DFT results

We ran r²SCAN on FrLiHgSe2 (space group I-4m2) and found that its computed VBM–CBM gap is 1.18 eV.
When monoclinic ordered Sn0.375Si0.125Ge0.5 (space group Cm) (ε_[001] = +1.5%, uniaxial) is calculated with vdW-DF3-opt2, the computed VBM–CBM gap is 0.00 eV.